Simulation summary

Compound & Symmetry & Theory & Longitudinal speed of sound in a polycrystal [km/s] & Transverse speed of sound in a polycrystal [km/s] & Elastic Debye temperature [K] \\
\hline
ScIrCoGa & F-43m & SevenNet-0 (machine-learned potential) & 4.385 & 1.528 & 211.6 \\
FeCo$_{2}$Sb & I4/mmm & GGA-PBEsol & 5.205 & 2.512 & 360.9 \\
In$_{2}$SiGeO$_{6}$ & P31m & GGA-PBEsol & 5.950 & 3.109 & 428.2 \\
TiVMoCu & F$\bar{4}$3m & MACE-MPA-0 (machine-learned potential) & 5.453 & 2.593 & 358.3 \\
Ti$_{3}$CuAl$_{2}$ & P2/m & GGA-PBEsol & 6.531 & 3.512 & 472.7 \\
HfSc$_{5}$Ru$_{4}$Ga$_{2}$ & I4/mmm & GGA-PBEsol & 5.363 & 2.958 & 383.5 \\
BaSr$_{3}$Mg$_{2}$Sb$_{2}$As$_{2}$ & Cm & GGA-PBEsol & 3.916 & 2.249 & 235.3 \\
La$_{4}$Se$_{3}$SCl$_{4}$ & Pm & GGA-PBEsol & 4.559 & 2.445 & 282.1 \\